{"formula": "α-titanium", "case": "+1% (112̄0) biaxial strain, out-of-plane dimension fixed", "xc": "GFN1-xTB (tight binding)", "energy relative to the unstrained cell [meV/atom]": 5.829, "mean in-plane stress, positive in tension [GPa]": 3.266}
{"formula": "SrAuO₂", "sg": "C2/m", "case": "uniaxial [010] strain of -0.5%", "xc": "DFT (PBEsol)", "energy relative to the unstrained cell [meV/atom]": 0.225, "uniaxial stress, positive in tension [GPa]": -0.743}
{"formula": "WNi₈", "sg": "I4/mmm", "case": "uniaxial [100] strain of -2.4%", "xc": "MEAM (force field)", "energy relative to the unstrained cell [meV/atom]": 6.019, "uniaxial stress, positive in tension [GPa]": -7.465}
{"formula": "TiTa₄Fe₅", "sg": "P4/mmm", "case": "(001) in-plane biaxial strain of +2.4%", "xc": "EAM (force field)", "energy relative to the unstrained cell [meV/atom]": 6.015, "mean in-plane stress, positive in tension [GPa]": 3.106}
{"formula": "PbSn4S5", "sg": "R-3m", "case": "+1.2% uniaxial strain along [0001]", "xc": "PET-OMat-S (machine-learned potential)", "energy relative to the unstrained cell [meV/atom]": 0.445, "uniaxial stress, positive in tension [GPa]": 0.475}
{"formula": "MnCo₃", "sg": "P6₃/mmc", "case": "(0001) in-plane biaxial strain of -2%", "xc": "MACE-MPA-0 (machine-learned potential)", "energy relative to the unstrained cell [meV/atom]": 9.246, "mean in-plane stress, positive in tension [GPa]": -7.123}
{"formula": "Cs2PoI6", "sg": "Fm-3m", "case": "+4.5% biaxial strain in the (110) plane, other dimensions held", "xc": "DFT (PBEsol)", "energy relative to the unstrained cell [meV/atom]": 11.86, "mean in-plane stress, positive in tension [GPa]": 0.786}
{"formula": "Ga₂Al₄P₃Sb₃", "sg": "P4̄m2", "case": "-3.6% (001) biaxial strain, out-of-plane dimension fixed", "xc": "MACE-MPA-0 (machine-learned potential)", "energy relative to the unstrained cell [meV/atom]": 32.39, "mean in-plane stress, positive in tension [GPa]": -6.212}